DFT results

Compound & Space group & System & Theory & Remark & Result \\
\hline
a-In–Ga–Zn–O with cation ratio In:Ga:Zn = 10:1:1 & - & O atom (bonded to 3 In; 2.83 Å from the defect) at interstitial H (charge -1; as a hydroxyl; nearest metals In at 2.6 Å, In at 2.6 Å, In at 2.6 Å, In at 2.7 Å and In at 3.4 Å) & r²SCAN & such values missed their lab check; a learned potential made the glass; it may ionize in a larger cell; metals trap two of the electrons, and in HSE06 such forms are almost never as stable as charge +1 & quadrupole coupling C_Q of ¹⁷O 5.78 MHz; field-gradient asymmetry η 0.64 \\
reaction [Zn(H2O)6]²⁺ + C2H4N4 ⇌ [Zn(C2H4N4)(H2O)5]²⁺ + H2O in aqueous solution & - & ligand, in any protonation state: 3-amino-1,2,4-triazole & ωB97M-V/C-PCM//B3LYP-D4 with no outer waters & the same calculation in ωB97M-V/SMD missed its lab check & log10 of the binding constant at 25 °C 3.0 \\
Al2Ti & Cmmm & Ti on Al's site, site of multiplicity 2 and symmetry mmm, lowest such form found, with the a axis shorter than b & r2SCAN + dilute-defect thermodynamics with r2SCAN vibrations & not checked against measurements; uses lower magnetic states in which it wasn't relaxed & log10 of the equilibrium concentration per lattice site at 400 °C (stoichiometric crystal) -8.5; log10 of the equilibrium concentration per lattice site at 400 °C (0.2 at.% excess Al) -14.3; log10 of the equilibrium concentration per lattice site at 400 °C (0.2 at.% excess Ti) -2.7 \\
wurtzite InN & - & Sn_In, q = +1, defect density 1×10²⁰ cm⁻³, without phonon-carrier scattering, orientational average & r2SCAN + T-matrix and Boltzmann transport & this method missed its lab check on dopants that give free carriers; the defect's scattering is probably a little low & lattice thermal conductivity at 300 K (with only the defect's force-constant change) 95.7 W/(m K) \\
vapor-phase conversion of MoCl4 into MoH(CH3O)Cl4 via CH3OH oxidative addition & - & - & r2SCAN-D4//ωB97X-D3(BJ) & the same calculation in ωB97M-V missed its lab check on activation energies & activation enthalpy at 298 K (from separated reactants, singlet path) 154.6 kJ/mol \\
gaseous PHMe2 & - & - & PBE0-D3(BJ) & - & dipole moment 1.34 D; HOMO energy -6.68 eV; calculated HOMO-LUMO gap 6.46 eV; zero-point energy 220.0 kJ/mol; standard entropy at 298 K 293 J/(mol K); harmonic wavenumber of the strongest infrared band 2375 cm-1 \\
In adatom on a free-standing 1H-WSe2 monolayer with a nearest-neighbour Se divacancy in the top layer & - & - & rev-vdW-DF2 on r2SCAN+rVV10 geometries & not checked against measurements & barrier to pass through the sheet from where it lands (from above) 4.69 eV; barrier to pass through the sheet from where it lands (from below) 3.95 eV \\
c-Si & - & Cl_i, spin magnetic moments of 0 and 1 μB in charge states +1 and 0, respectively & DD-r2SCAN + one-dimensional multiphonon theory with HSE06 coupling & from an extrapolated curve; near or past the s-wave limit, so it only shows fast capture; depends on where the coupling is taken; such values missed their lab check badly, and real capture can be far faster & direct multiphonon capture cross-section at 300 K (electron capture at charge +1) 2e-13 cm² \\
surface reaction Ir(CH2CHCH2)3* + O* ⟶ Ir(CH2CHCH2)2* + CH2CH(CH2)O* on the Ir(211) slab & - & - & optB88-vdW//rev-vdW-DF2 & this method puts whole depositions too far uphill & reaction energy (each species adsorbed separately) -0.05 eV \\
Rh cluster with 4 atoms on Ru(0001) & - & most stable cluster geometry obtained, surface reaction not included & r2SCAN+rVV10 & this method missed its lab check; a larger cell may hold a lower, longer shape; the program warned about an electronic state & binding energy per atom against isolated adatoms (positive if bound) 0.34 eV; energy to detach one atom as an isolated adatom 0.49 eV; energy per atom relative to the bulk metal 0.54 eV; binding energy per atom against free atoms (positive if bound) 5.25 eV; energy to split into adsorbed clusters of 2 and 2 atoms 0.78 eV \\
surface reaction CH2CC* + O* ⟶ CHCC* + OH* on the Mo(321) slab & - & - & harmonic transition-state theory on rev-vdW-DF2 & this method missed its lab check on barriers & log10 of the forward rate constant in s⁻¹ (200 °C, per site at unit coverages) -1.1; log10 of the forward rate constant in s⁻¹ (300 °C, per site at unit coverages) 1.4; log10 of the forward rate constant in s⁻¹ (400 °C, per site at unit coverages) 3.1; log10 of the backward rate constant in s⁻¹ (300 °C, per site at unit coverages) 3.2 \\
Gd-substituted Al0.83Sc0.17N in the rocksalt structure (Gd cation-site fraction 12.5%) & - & fully relaxed, single Al34Sc8Gd6N48 SQS & r²SCAN & not checked against measurements & lattice constant a 4.307 Å \\
gas-phase ion-pair formation e⁻ + ZnEt(NH2) → Zn(NH2)⁻ + C2H5⁺ + e⁻ & - & - & ωB97M-V//ωB97X-D3(BJ) & not checked against measurements & thermochemical threshold energy at 0 K 9.78 eV \\
non-crystalline HfO2 layer over a non-crystalline Al2O3 underlayer & - & O atom (bonded to 3 Al at 1.75 to 1.99 Å; 1.8 Å into the amorphous Al2O3 from the interface) in a stack & HSE & one small model of the interface & intrinsic-atomic-orbital (IAO) charge of O (ground state) -0.91 e \\
hydroxylated α-Al2O3(0001), with 15.3 bridging OH per nm² & - & band of the bend of OH bonded to two Al (the 2nd highest in wavenumber of 4 such; 2 modes per cell) at the reacting site before the step O-H* + SiMe3Cl → O-SiMe3* + HCl, 1.4 nm² cell & rev-vdW-DF2 & not checked against measurements & infrared intensity (per cell, field normal to the surface) 9.2 km/mol \\
Ge(100)-(2×1) surface with one OH and one H per dimer (all OH on the same side of the dimer row) & - & etch step (*Ge)2(*GeH)Ge(OH) + HCl(g) → (*Ge)2(*GeH)GeCl + H2O(g) (HCl replacing OH), at the Ge that starts bonded to O at 1.80, Ge at 2.44, Ge at 2.45 and Ge at 2.52 Å, whose 1.80 Å bond breaks, 1.28 nm² cell & transition-state theory on HSE06-D3(BJ)//r2SCAN+rVV10 & r2SCAN+rVV10 missed its lab check on barriers; a higher saddle may lie on the way; the saddle covers only a later part of the step & log10 of the rate of crossing the barrier in s⁻¹ (from the gas at 1 Torr, per free site, 600 °C) 4.7; log10 of the rate constant of crossing the barrier in s⁻¹ (from the start of the path, 25 °C) 10.7; log10 of the rate constant of crossing the barrier in s⁻¹ (from the start of the path, 250 °C) 11.6; log10 of the rate constant of crossing the barrier in s⁻¹ (from the start of the path, 600 °C) 12.2 \\